Calculated properties

Calculations on Rb2PbBr6 [I4/m] with DFT (r2SCAN) yield a magnetic moment of 0.00 μB per atom.

Calculations on HgZnSiTe4 [I-4] with r²SCAN+rVV10 yield a volume of 30.7 Å³ per atom.

With DFT (r2SCAN), we obtain for LiCa4(BO3)3 [Cc] a volume of 11.5 Å³ per atom.

Calculations on K2PdBr6 [R-3] with hybrid DFT (HSE06) yield a computed least direct gap of 1.44 eV.